DFT results

I41/amd YSi2(001) on Pm-3m HoTl(100) by r2SCAN+rVV10 -> work of separation (WoS) 3.10 J/m^2, smallest cross-interface atomic separation 2.64 angstrom, contact potential difference 1.04 eV
α-Al (111)/hexagonal V$_2$AlC (0001) stack by r2SCAN+rVV10 -> work of separation (WoS) 4.85 J/m^2, smallest cross-interface atomic separation 2.70 angstrom, contact potential difference -0.694 eV
trigonal Ge$_2$As$_2$Te$_5$ (0001)/orthorhombic K$_2$S$_3$ (110) stack by r2SCAN+rVV10 -> work of separation (WoS) 0.240 J/m^2, smallest cross-interface atomic separation 3.28 angstrom, dipole potential step across the interface 0.740 eV
α-Al (100)/monoclinic Ta$_2$O$_5$ (110) stack, fit 3 by r2SCAN+rVV10 (remark: this method failed a lab check: work of separation) -> work of separation (WoS) 1.10 J/m^2
Pm-3m ScPt3(100) on Fm-3m RbBr(100), fit 3 by r2SCAN+rVV10 (remark: this method failed a lab check: work of separation) -> work of separation (WoS) 0.559 J/m^2
tetragonal YPO$_4$ (110)/zircon-type YVO$_4$ (110) stack, fit 2 by r2SCAN+rVV10 -> work of separation (WoS) 2.43 J/m^2, smallest cross-interface atomic separation 2.25 angstrom, dipole potential step across the interface 0.165 eV
Pm-3m Ti3AlC(100) on Pnma YF3(010) by r2SCAN+rVV10 (remark: this method failed a lab check: work of separation) -> work of separation (WoS) 0.798 J/m^2
Fm-3m cesium hexachloroplatinate (110) deposited on Fd-3m germanium(110), coincidence cell 2 by r2SCAN+rVV10 -> work of separation (WoS) 0.534 J/m^2, smallest cross-interface atomic separation 2.23 angstrom, dipole potential step across the interface 1.47 eV